At the PBEsol level, a tin-for-indium substitution (site 1 of 2) in InSc2N3 [Amm2] (1-in-4 replacement) shows an energy of substitution of 0.70 eV. At the PBE level, a (11-20) slab of ordered Hf0.5Zr0.5 [P-6m2] (6.4 Å slab) (remark: doubtful) shows an average DOS within approximately ±0.2 eV of the Fermi level of 1.107 states/eV per atom.